r²SCAN+rVV10 run on Ga2O3 (amorphous), reaction Ga-O + HCl → Ga-Cl + H-O of one molecule with one Ga-O bond, product of attack at the Ga of one GaO4 unit, on a typical 1.84 Å bond whose leaving O was shared by 3 Ga at 114° and 114° to it (remark: a learned potential made the glass; other bonds change too; the molecule falls apart with no barrier; the attacked bond doesn't fully break) finished: d(Ga–O) between the attacked and leaving atoms = 1.85 Å, internuclear distance r between the attacked gallium and the chlorine of the attacking molecule = 2.46 Å, distance between the Cl of the molecule and the transferred H = 2.71 Å, distance of the transferred hydrogen atom from the leaving oxygen atom = 1.02 Å